Simulation summary

* Ti2NbVO8 (Immm, orthorhombic): PBEsol (remark: doubtful: it includes the strain energy of another functional's geometry) TiVO4–TiNbO4 mixing energy (Cmmm endmembers as reference) -29.21 meV per atom